Ru (P63/mmc), O-P pair (interstitial O and P on Ru's site), 96-site supercell, 2.98 Å apart, sharing 3 host neighbours, O beside 4 Ru by RPBE on rescaled r2SCAN geometries (remark: not checked against measurements) -> binding energy Eb (positive values indicate an attractive interaction) -0.122 eV